Calculated properties

Compound; Case; Theory; Remark; Result
(2,4-dimethylpentadienyl)(ethylcyclopentadienyl)ruthenium adsorbed on bare Cu(111); molecular adsorbate, areal density 0.67 nm⁻²; r2SCAN+rVV10; -; "shortest bond from adsorbate H to surface Cu 2.19 Å; largest change in Ru-C bond length on adsorption 0.015 Å; largest change in C-H bond length on adsorption 0.012 Å"
atomic H adsorbed on Al-terminated θ-CuAl2(001) precovered with 21.9 Cu per nm²; 1.46 nm² surface supercell; rev-vdW-DF2; "the surface itself rearranges; the layer rearranges into a lower form than its reference; an adsorbed state may be short-lived; the layer is metastable"; shortest H–Cu bond length between adsorbate and surface 1.70 Å